Calculated properties

With transition-state theory on optB88-vdW//r²SCAN+rVV10 (no better than guessing on published processes), we obtain for the initial uptake of bis(acetylacetonato)dioxomolybdenum with no inhibitor on amorphous MoO3 with 4.1 OH per nm² (a model of molybdenum's native oxide) versus amorphous Si3N4 with 4.3 NH2 and 4.3 NH per nm² (precursor gas at 10 Pa) (remark: r2SCAN+rVV10 missed its lab check on sticking probabilities; first steps on ideal surfaces, not a film's selectivity; one patch of a glass that a learned potential made; the limits are for a further step that takes 1 s or no time; the slab has a lower form; this approach missed its lab check on selectivity; uptake on Si3N4 may be too low; uptake on oxidised Mo is rough) a lower limit of log10 of the uptake rate on oxidised Mo over that on Si3N4 (250 °C) of -7.0, a lower limit of log10 of the uptake rate on oxidised Mo over that on Si3N4 (350 °C) of -6.1, a upper limit of log10 of the uptake rate on oxidised Mo over that on Si3N4 (250 °C) of 0.8 and a upper limit of log10 of the uptake rate on oxidised Mo over that on Si3N4 (350 °C) of 0.6.